Simulation summary

Q: What does r²SCAN+D3(BJ)-ATM give for rhombohedral In7PAs4Sb2 (space group R3m, #160)?
A: The ΔH_f is -0.30 eV/atom.

Q: What does DD-r²SCANH give for triclinic CH7Ga3O (space group P-1, #2)?
A: The calculated minimum direct band gap is 5.046 eV.

Q: What does GGA-PBEsol give for rhombohedral Sc3C2 (space group R-3m, #166) (pressure: 15 GPa)?
A: The calculated band gap E_g is 0.00 eV.

Task: estimate the GGA-PBEsol result for tetragonal Mn5Pb2Al (space group I4/mmm, #139).
Answer: density 9.626 g/cm³ and average distance from each atom to its closest neighbor 2.601 Å

Q: What does HSE06+D3 give for orthorhombic CH3Cl (space group Cmc21, #36)?
A: The a is 6.383 Å, the b-axis length is 5.081 Å, the unit cell dimension c is 7.552 Å, the density is 1.369 g/cm³ and the average distance from each atom to its closest neighbor is 1.224 Å.

Q: What does WC give for monoclinic NiVO4 (space group P2/c, #13) (pressure: 4.5 GPa)?
A: The calculated band gap E_g is 0.00 eV.

Q: What does r²SCAN+D3(BJ) give for monoclinic Ta2WSnS8 (space group Cm, #8)?
A: The min. Ta–1NN distance is 2.436 Å and the longest Ta–neighbour distance in the first coordination sphere is 2.498 Å.

Q: What does GGA-PBEsol give for tetragonal TiVO4 (space group I41md, #109) ([100] axis strained uniaxially by -1%)?
A: The net spin moment is 0.17 Bohr magnetons per atom.

Q: What does GGA-PBEsol give for tetragonal NbV4Rh5 (space group P4/mmm, #123)?
A: The electronic DOS in a window of about ±0.2 eV centered on the Fermi energy is 1.055 states/eV per atom.

Q: What does PBE+U give for orthorhombic Eu3RhB4 (space group Immm, #71)?
A: The mean atomic volume is 19.3 Å^3/atom.

Q: What does MACE-MPA-0 (machine-learned potential) give for Au3Sn (space group Pmmn)?
A: The K_0 is 93 GPa.

Task: estimate the GGA-PBEsol result for rhombohedral V4IrNi3 (space group R-3m, #166) (pressure: 4.5 GPa).
Answer: mean atomic volume 12.0 Å^3/atom

Q: What does PET-OMat-S (machine-learned potential) give for trigonal ordered Si0.5Ge0.5 (space group P3m1, #156)?
A: The Voigt–Reuss–Hill shear modulus is 53.12 GPa, the isotropic Young's modulus in the Voigt–Reuss–Hill (VRH) scheme is 128.1 GPa, the C11 is 147.8 GPa, the C12 is 42.46 GPa, the C13 is 27.55 GPa and the C33 is 163.6 GPa.

Task: estimate the HSE result for trigonal Al6NP4As (space group P3m1, #156) (pressure: 8 GPa).
Answer: mean atomic volume 17.7 Å^3/atom

Q: What does r²SCAN give for tetragonal Pb4SnS3Se2 (space group I4/mmm, #139) ((110)-plane biaxial strain: +1.2%)?
A: The a is 4.289 Å, the unit cell dimension c is 30.50 Å, the density is 7.115 g/cm³, the average distance from each atom to its closest neighbor is 2.979 Å, the min. Sn–1NN distance is 3.001 Å and the longest Sn–neighbour distance in the first coordination sphere is 3.055 Å.

Task: estimate the MACE-MPA-0 (machine-learned potential) result for NbVRh6 (space group P-6m2).
Answer: K_0 255 GPa